Compound; Symmetry; Method; Result
Sn6GeF16; C2/c; r²SCAN+rVV10; computed band gap 4.00 eV
Sc3TlN2; P63/mmc; DFT (r2SCAN); "average Bader volume per Tl atom 31.1 Å^3; average Bader volume per Sc atom 10.2 Å^3; average Bader volume per N atom 14.8 Å^3"
BaSrLaWO6; P222; r²SCAN+U; "largest sphere-integrated spin magnetic moment 0.42 Bohr magnetons; mean spin-splitting energy over the uppermost 1 eV of the occupied bands 0.011 eV; average spin splitting in the lowest 1 eV of unoccupied states 0.012 eV; stabilization energy of the best altermagnetic state over the best competing magnetic state -0.1 meV per magnetic atom"
CsCeTa2O7; P4/mmm; r²SCAN+U; magnitude of the spin contribution to the cerium magnetic moment in the presence of SOC 0.95 Bohr magnetons